LAK on r2SCAN geometries run on a-Ga-Zn-O (cation ratio Ga:Zn = 1:5), Ga atom (neighbours O at 1.82, 1.82 and 1.83 Å; nearest metal Ga at 2.90 Å; 1.79 Å from the defect) at an O vacancy (charge +1; the missing O was bonded to 2 Ga and 1 Zn; nearest metals Ga at 1.8 Å, Ga at 2.0 Å, Zn at 2.6 Å, Zn at 3.0 Å and Zn at 3.4 Å) (remark: not checked against measurements; a learned potential made the glass; the isotropic part lacks core polarization; this form is never the stable one in HSE06) finished: ⁶⁹Ga Fermi-contact hyperfine constant = 534 MHz, smallest-magnitude principal value of the ⁶⁹Ga hyperfine tensor = 483 MHz, principal value of A(⁶⁹Ga) with the second-largest magnitude = 486 MHz, largest-magnitude principal value of the ⁶⁹Ga hyperfine tensor = 631 MHz
r2SCAN+rVV10 + harmonic transition-state theory on rescaled rev-vdW-DF2 geometries and vibrations run on outward diffusion of O at the Al/Co-terminated CoAl(110) surface, the most weakly bound atom of an adsorbed layer of 10.3 O atoms/nm² (7 per cell), with the others left on the surface, from its most stable site up to 2.15 Å deep to that on the surface (remark: not checked against measurements; the slab may have a lower magnetic state; metastable, as a structure with another adatom moved lies lower; magnetic, but relaxed without spin) finished: decimal logarithm of the rate constant k in reciprocal seconds at 200 °C = 10.9, decimal logarithm of the rate constant k in reciprocal seconds at 300 °C = 11.3, decimal logarithm of the rate constant k in reciprocal seconds at 400 °C = 11.5